rhombohedral Sc₇B₂N₅H₂ (space group No. 160) | r²SCAN | surface energy weighted by Wulff facet area fractions 1.14 J/m² | fraction of the Wulff shape covered by the predominant {hkl} family 50 % | equilibrium crystal shape (ECS) flatness 2.41 | elongation ratio of the Wulff shape 1 | sphericity Ψ of the equilibrium particle shape 0.75 | E_f of a 5 nm nanoparticle -1.533 eV per atom
tetragonal CsAg₄Cd₅ intermetallic (space group No. 129) | r2SCAN+rVV10 | surface energy weighted by Wulff facet area fractions 0.32 J/m² | fraction of the Wulff shape covered by the predominant {hkl} family 65 % | equilibrium crystal shape (ECS) flatness 3.91 | elongation ratio of the Wulff shape 1 | sphericity Ψ of the equilibrium particle shape 0.69 | E_f of a 5 nm nanoparticle 0.069 eV per atom
orthorhombic RbPd₃GeSi (space group No. 46) | r²SCAN | surface energy weighted by Wulff facet area fractions 0.84 J/m² | fraction of the Wulff shape covered by the predominant {hkl} family 31 % | equilibrium crystal shape (ECS) flatness 1.02 | elongation ratio of the Wulff shape 1.05 | sphericity Ψ of the equilibrium particle shape 0.95 | E_f of a 5 nm nanoparticle -0.351 eV per atom
cubic CuSn₂S₄ (copper tin sulfide) (space group No. 212) | r2SCAN+rVV10 | surface energy weighted by Wulff facet area fractions 0.24 J/m² | fraction of the Wulff shape covered by the predominant {hkl} family 100 % | equilibrium crystal shape (ECS) flatness 1 | elongation ratio of the Wulff shape 1 | E_f of a 5 nm nanoparticle -0.408 eV per atom
monoclinic Rb₂PtTeO₅ (space group No. 11) | r²SCAN | surface energy weighted by Wulff facet area fractions 0.31 J/m² | fraction of the Wulff shape covered by the predominant {hkl} family 47 % | equilibrium crystal shape (ECS) flatness 2.32 | E_f of a 5 nm nanoparticle -1.179 eV per atom
MoO3 (space group P213) | r²SCAN | surface energy weighted by Wulff facet area fractions 0.30 J/m² | fraction of the Wulff shape covered by the predominant {hkl} family 70 % | equilibrium crystal shape (ECS) flatness 1 | elongation ratio of the Wulff shape 1 | sphericity Ψ of the equilibrium particle shape 0.94 | E_f of a 5 nm nanoparticle -2.000 eV per atom
Cu3TaTe4 (space group P-43m) | r2SCAN+rVV10 | surface energy weighted by Wulff facet area fractions 0.59 J/m² | equilibrium crystal shape (ECS) flatness 1 | elongation ratio of the Wulff shape 1 | E_f of a 5 nm nanoparticle -0.165 eV per atom
Bi3Ga5O12 (space group Ia-3d) | r2SCAN+rVV10 (remark: with most of the surface rearranged) | surface energy weighted by Wulff facet area fractions 1.26 J/m² | equilibrium crystal shape (ECS) flatness 1 | elongation ratio of the Wulff shape 1 | sphericity Ψ of the equilibrium particle shape 0.97 | E_f of a 5 nm nanoparticle -1.727 eV per atom
4H-zinc monoselenide | r2SCAN+rVV10 | surface energy weighted by Wulff facet area fractions 0.67 J/m² | equilibrium crystal shape (ECS) flatness 1 [measured: ZnSe (F-43m): surface energy 0.6 J/m² ((110) face, fracture energy, fracture experiments)]
tetragonal RbGdHfO₄ (rubidium gadolinium hafnium oxide) (space group No. 113) | r²SCAN | surface energy weighted by Wulff facet area fractions 0.46 J/m² | fraction of the Wulff shape covered by the predominant {hkl} family 72 % | equilibrium crystal shape (ECS) flatness 4.78 | elongation ratio of the Wulff shape 1 | sphericity Ψ of the equilibrium particle shape 0.63 | E_f of a 5 nm nanoparticle -3.237 eV per atom
trigonal HfHgB (hafnium mercury boride) (space group No. 164) | r²SCAN | surface energy weighted by Wulff facet area fractions 1.45 J/m² | fraction of the Wulff shape covered by the predominant {hkl} family 31 % | equilibrium crystal shape (ECS) flatness 1.45 | elongation ratio of the Wulff shape 1 | sphericity Ψ of the equilibrium particle shape 0.92 | E_f of a 5 nm nanoparticle -0.393 eV per atom
BaNbReO7 (space group R-3) | r²SCAN | surface energy weighted by Wulff facet area fractions 0.26 J/m² | fraction of the Wulff shape covered by the predominant {hkl} family 52 % | equilibrium crystal shape (ECS) flatness 1.84 | elongation ratio of the Wulff shape 1 | sphericity Ψ of the equilibrium particle shape 0.83 | E_f of a 5 nm nanoparticle -2.536 eV per atom